Compound, Symmetry, System, Functional, Electron effective mass [m_0]
Li4SiO4, Cmcm, -, vdW-DF-cx, 0.60
AlIn2N3, Cmcm, -, LDA, 0.10
SrCaPbTiO6, I-4, "-2.25% biaxial strain in the (001) plane, other dimensions held", PBEsol, 0.43
Ge3Hf3N8, R3, -, PBE, 0.32
KAgO, I4/mmm, +4.5% shear strain between [110] and [001], r2SCAN, 0.62
Mg3Al2N4, C2/c, -1.2% uniaxial strain along [100], r2SCAN, 0.29
ordered Ga0.5Al0.5P, P3m1, +0.75% uniaxial strain along [11-20], PBE+D3, 0.39
YPS4, I-4, -, PBE, 2.30